trigonal Ni2ZnSi2 in P-3m1, (01-11) surface plane, NSP calculation by DFT-r2SCAN -> work function Φ 4.6 eV